First-principles data

According to r²SCAN, CoSn4 in Ccce (remark: the magnetic order is undecided) has a largest atomic moment of 0.50 μB, a magnetisation of 0.00 T, a size of the spin polarisation at Fermi level of 0.00 % and a lead of parallel spins over the best other order of -2 meV per magnetic atom. At the r2SCAN+rVV10 level, the (001) facet of As2F12Pd in P-1 shows an ionization energy of 9.98 eV.